Relaxed structures from a DFT study of Al substituting for Si at the Σ9 (221)[1-10] symmetric tilt grain boundary in fluorite CoSi2

They can include metastable forms and reference structures, such as a clean host or a free molecule. Learned potentials proposed many of the starting structures, and made any amorphous part.

A bicrystal and its third vector (AlCo84Si167), relaxed in r2SCAN:
252
Lattice="11.276 0 0.0013 0 11.276 -0.0087 0.0028 -0.0194 25.0162" pbc="T T T"
Si 0.952 6.168 0.239
Si 4.712 6.168 0.239
Si 8.47 6.169 0.238
Co 2.831 4.994 0.591
Co 6.59 4.993 0.594
Co 10.347 4.993 0.594
Si 0.95 3.659 0.813
Si 4.709 3.659 0.813
Si 8.467 3.658 0.815
Si 2.83 9.245 1.075
Si 6.588 9.248 1.076
Si 10.347 9.248 1.076
Co 0.95 8.1 1.357
Co 4.71 8.1 1.357
Co 8.468 8.101 1.356
Si 2.83 6.863 1.877
Si 6.59 6.863 1.877
Si 10.347 6.863 1.877
Si 0.953 1.266 1.997
Si 4.713 1.266 1.997
Si 8.471 1.267 1.999
Co 2.833 0.002 2.105
Co 6.591 0.004 2.11
Co 10.35 0.004 2.109
Si 2.832 4.387 2.742
Si 6.591 4.386 2.745
Si 10.348 4.386 2.745
Si 0.952 9.985 2.723
Si 4.711 9.985 2.724
Si 8.47 9.986 2.723
Co 0.952 3.138 3.108
Co 4.711 3.138 3.108
Co 8.47 3.138 3.113
Si 2.832 1.873 3.574
Si 6.591 1.873 3.584
Si 10.349 1.873 3.584
Si 0.951 7.501 3.616
Si 4.711 7.501 3.616
Si 8.469 7.503 3.615
Co 2.831 6.269 4.072
Co 6.592 6.269 4.073
Co 10.346 6.269 4.073
Si 2.832 10.658 4.414
Si 6.59 10.662 4.419
Si 10.349 10.662 4.419
Si 0.951 5.006 4.498
Si 4.712 5.006 4.498
Si 8.469 5.004 4.508
Co 0.952 9.411 4.89
Co 4.711 9.411 4.89
Co 8.47 9.414 4.889
Si 0.95 2.52 5.354
Si 4.713 2.52 5.354
Si 8.47 2.52 5.361
Si 2.831 8.15 5.394
Si 6.591 8.151 5.393
Si 10.348 8.151 5.393
Co 2.832 1.253 5.759
Co 6.59 1.255 5.775
Co 10.349 1.255 5.775
Si 0.954 -0.001 6.239
Si 4.709 -0.001 6.239
Si 8.47 0.001 6.239
Si 2.832 5.637 6.266
Si 6.596 5.637 6.267
Si 10.344 5.637 6.267
Co 0.946 4.382 6.714
Co 4.717 4.382 6.714
Co 8.47 4.375 6.732
Si 2.832 3.121 7.101
Si 6.59 3.11 7.143
Si 10.349 3.11 7.143
Si 0.951 8.764 7.108
Si 4.712 8.764 7.108
Si 8.47 8.767 7.105
Co 2.832 7.506 7.611
Co 6.595 7.506 7.609
Co 10.345 7.506 7.609
Si 2.832 0.625 7.987
Si 6.586 0.628 8.001
Si 10.353 0.628 8.001
Si 0.948 6.255 8.07
Si 4.715 6.255 8.07
Si 8.47 6.25 8.081
Co 0.955 10.64 8.439
Co 4.708 10.64 8.439
Co 8.469 10.64 8.434
Si 0.944 3.76 8.901
Si 4.721 3.76 8.901
Si 8.47 3.755 8.921
Si 2.831 9.407 8.902
Si 6.589 9.407 8.896
Si 10.35 9.407 8.896
Co 2.832 2.517 9.311
Co 6.59 2.49 9.394
Co 10.35 2.49 9.394
Si 8.47 1.247 9.759
Si 0.97 1.255 9.78
Si 4.694 1.255 9.781
Si 2.832 6.925 9.777
Si 6.596 6.925 9.775
Si 10.344 6.925 9.775
Si 2.833 4.401 10.444
Co 0.941 5.64 10.358
Co 4.725 5.64 10.358
Co 8.471 5.627 10.386
Si 6.59 4.37 10.495
Si 10.352 4.37 10.495
Si 0.952 10.033 10.635
Si 4.71 10.033 10.635
Si 8.469 10.036 10.63
Co 2.831 8.792 11.169
Co 6.591 8.796 11.161
Co 10.346 8.796 11.16
Si 0.949 7.643 11.438
Si 4.712 7.643 11.438
Si 8.469 7.647 11.439
Si 6.583 1.978 11.698
Si 10.354 1.978 11.698
Al 2.831 2.071 11.701
Co 0.917 0.609 11.935
Co 4.745 0.609 11.935
Co 8.469 0.641 11.908
Si 2.831 10.745 12.267
Si 6.613 10.725 12.28
Si 10.326 10.725 12.28
Si 2.827 5.001 12.737
Si 6.592 5.056 12.751
Si 10.339 5.056 12.751
Co 0.955 6.22 13.085
Co 4.701 6.22 13.085
Co 8.466 6.243 13.097
Si 2.828 7.552 13.321
Si 6.578 7.567 13.321
Si 10.354 7.567 13.321
Si 0.958 1.994 13.613
Si 4.699 1.994 13.614
Si 8.466 1.999 13.597
Co 6.588 3.141 13.89
Co 10.344 3.141 13.89
Co 2.828 3.151 13.988
Si 0.943 4.378 14.412
Si 4.713 4.379 14.412
Si 8.466 4.379 14.397
Si 2.827 9.954 14.492
Si 6.582 9.963 14.506
Si 10.347 9.963 14.506
Co 0.949 11.223 14.624
Co 4.705 11.223 14.625
Co 8.464 11.228 14.6
Si 6.584 1.246 15.237
Si 10.346 1.246 15.237
Si 0.947 6.841 15.245
Si 4.707 6.841 15.245
Si 2.827 1.234 15.262
Si 8.465 6.848 15.252
Co 2.827 8.086 15.613
Co 6.584 8.092 15.617
Co 10.346 8.092 15.617
Si 6.587 3.738 16.143
Si 10.343 3.738 16.143
Si 0.951 9.355 16.092
Si 4.702 9.355 16.092
Si 8.465 9.359 16.086
Si 2.827 3.746 16.189
Co 0.942 4.979 16.607
Co 4.713 4.978 16.607
Co 8.465 4.974 16.594
Si 0.947 0.569 16.936
Si 4.707 0.569 16.936
Si 8.465 0.571 16.924
Si 2.827 6.236 17.026
Si 6.589 6.237 17.025
Si 10.341 6.237 17.025
Co 2.827 1.814 17.427
Co 6.587 1.82 17.404
Co 10.343 1.82 17.404
Si 0.945 3.083 17.915
Si 4.709 3.083 17.915
Si 8.465 3.086 17.91
Si 2.827 8.707 17.867
Si 6.586 8.71 17.868
Si 10.344 8.71 17.868
Co 0.948 9.971 18.283
Co 4.707 9.971 18.283
Co 8.465 9.976 18.277
Si 6.586 11.23 18.746
Si 10.345 11.23 18.746
Si 0.946 5.607 18.796
Si 4.708 5.607 18.796
Si 8.465 5.605 18.787
Si 2.827 11.222 18.754
Co 2.827 6.86 19.25
Co 6.588 6.861 19.249
Co 10.342 6.862 19.249
Si 2.827 2.475 19.634
Si 6.587 2.473 19.621
Si 10.343 2.473 19.621
Si 0.947 8.123 19.66
Si 4.707 8.123 19.66
Si 8.465 8.127 19.657
Co 0.946 3.736 20.13
Co 4.708 3.736 20.13
Co 8.465 3.736 20.126
Si 0.947 10.602 20.508
Si 4.707 10.602 20.508
Si 8.465 10.603 20.504
Si 2.827 4.985 20.601
Si 6.587 4.986 20.6
Si 10.343 4.986 20.6
Co 2.827 0.587 20.944
Co 6.586 0.59 20.939
Co 10.345 0.59 20.939
Si 0.948 1.822 21.4
Si 4.707 1.822 21.4
Si 8.465 1.823 21.397
Si 2.826 7.474 21.437
Si 6.586 7.475 21.437
Si 10.343 7.475 21.437
Co 0.947 8.74 21.907
Co 4.706 8.74 21.907
Co 8.464 8.742 21.905
Si 0.946 4.309 22.295
Si 4.707 4.309 22.295
Si 8.465 4.309 22.293
Si 2.827 9.984 22.273
Si 6.585 9.987 22.272
Si 10.344 9.987 22.272
Co 2.826 5.603 22.908
Co 6.585 5.604 22.908
Co 10.342 5.604 22.908
Si 0.946 6.867 23.019
Si 4.705 6.867 23.019
Si 8.464 6.869 23.019
Si 2.828 1.186 23.139
Si 6.587 1.186 23.136
Si 10.345 1.186 23.136
Co 0.949 2.423 23.659
Co 4.708 2.423 23.659
Co 8.467 2.423 23.656
Si 2.829 3.569 23.94
Si 6.587 3.57 23.94
Si 10.346 3.57 23.94
Si 0.949 9.259 24.203
Si 4.709 9.259 24.203
Si 8.467 9.261 24.202
Co 2.828 10.592 24.423
Co 6.586 10.595 24.423
Co 10.345 10.595 24.423
Si 0.948 0.492 24.777
Si 4.705 0.492 24.777
Si 8.465 0.494 24.777
